Computed values

ScGaO3 (space group P63/mmc), +1% biaxial strain in the (0001) plane / PET-OMat-S (machine-learned potential) / elastic strain energy 1.920 meV/atom / half-trace of the in-plane stress tensor (compression negative) 2.642 GPa
monoclinic Cr2TiS4 (space group C2/m), ε = +2% along [001], all other strain components zero / SevenNet-0 (machine-learned potential) / elastic strain energy 2.631 meV/atom / applied uniaxial stress (σ > 0 for tension) 2.427 GPa
monoclinic TiSnS4 (space group Cm), (100)-plane biaxial strain: -3%, cell clamped out of plane / r2SCAN+D3(BJ) / elastic strain energy 22.87 meV/atom / half-trace of the in-plane stress tensor (compression negative) -5.862 GPa
Al8P7As (space group R3m), -1.5% biaxial strain in the (0001) plane / PET-OMAD-S (machine-learned potential) / elastic strain energy 5.113 meV/atom / half-trace of the in-plane stress tensor (compression negative) -2.687 GPa
rhombohedral silver indium ditelluride (space group R3m), +1.6% (11-20) biaxial strain / PET-MAD-S 1.6 (machine-learned potential) / elastic strain energy 2.720 meV/atom / half-trace of the in-plane stress tensor (compression negative) 0.776 GPa
baddeleyite-type TiO2 (space group P21/c), +1.6% biaxial strain in the (001) plane / DFT (PBE) / elastic strain energy 5.282 meV/atom / half-trace of the in-plane stress tensor (compression negative) 4.909 GPa
hexagonal diamond elemental silicon, +3.6% (0001) biaxial strain / DFT-LDA / elastic strain energy 34.60 meV/atom / half-trace of the in-plane stress tensor (compression negative) 7.377 GPa
monoclinic Na4AgAlSn2 (space group C2/m), under uniaxial strain of +2% in the [001] direction / DFT (PBEsol) / elastic strain energy 1.133 meV/atom / applied uniaxial stress (σ > 0 for tension) 0.797 GPa
MnFe2Co (space group C2/m), -3.6% uniaxial strain along [100], other dimensions held / MEAM (force field) / elastic strain energy 16.83 meV/atom / applied uniaxial stress (σ > 0 for tension) -13.47 GPa
Hf2AuAl3 (space group R-3m), -1.2% biaxial strain in the (11-20) plane / MACE-MPA-0 (machine-learned potential) / elastic strain energy 4.895 meV/atom / half-trace of the in-plane stress tensor (compression negative) -3.787 GPa
monoclinic Sn2HfGeSi2N8 (space group Cm), under uniaxial strain of +0.8% in the [001] direction / DFT (PBEsol) / elastic strain energy 0.708 meV/atom / applied uniaxial stress (σ > 0 for tension) 2.612 GPa
tetragonal Mn6AuGaC2 (space group P4/mmm), (100)-plane biaxial strain: +1%, cell clamped out of plane / r2SCAN meta-GGA (remark: doubtful: it includes the strain energy of another functional's geometry) / elastic strain energy -9.068 meV/atom